formula; symmetry; case; method; remark; surface formation energy [J/m2]
Cs2SrCaBr6; P21/c; (001) surface; r2SCAN; -; 0.21
(201) Ti6GeSi surface; P-4; -; r2SCAN; -; 2.11
ε-FeSi; P213; (110) surface, no spin; PBEsol; -; 2.81
(10-1) CoTe3 surface; P2/m; spin polarization neglected; r²SCAN+rVV10; -; 0.36
(-111) Sc2HfGe4Se9 surface; P-1; -; r²SCAN+rVV10; -; 0.32
Sc7O3N4; R-3m; (0001) surface; r2SCAN; -; 1.92
(21-31) Tl3SbS3 surface; R3m; -; r²SCAN+rVV10; -; 0.37
(011) Cs14Ag7Bi6AuCl42 surface; P-1; -; r2SCAN; -; 0.23
(012) IrPt3Ge4 surface; P21/m; -; r2SCAN; -; 1.17
(110) UTa3 surface; Fm-3m; -; r²SCAN+rVV10; -; 2.50
(001) CuBS2 surface; P21/c; -; r²SCAN+rVV10; -; 0.23
(101) RhTa7Nb7ReO40 surface; Cm; -; r2SCAN; may be polar; 0.74